Q: What does r2SCAN ΔSCF on r2SCAN+rVV10 geometries give for an O atom (in C10H14InO4; bonded to C and In; accepting an H bond from O; one of 4 alike) of the adsorbed product of the step O-H* + In(acac)3 → O-In(acac)2* + Hacac on amorphous InGaZnO4 surface with OH at an areal density of 6.9 nm⁻² (coverage 0.86 per nm²) (remark: not checked against measurements; one small patch, and a learned potential made the glass; the surface is metastable, as it has a lower form; the product may have lower forms)?
A: The core-level O 1s binding-energy shift (relative to O bonded to C and In in gaseous In(acac)3) is -0.34 eV, the initial-state part of the O 1s shift (relative to O bonded to C and In in gaseous In(acac)3) is 0.64 eV and the final-state (screening) part of the O 1s shift (relative to O bonded to C and In in gaseous In(acac)3) is -0.98 eV.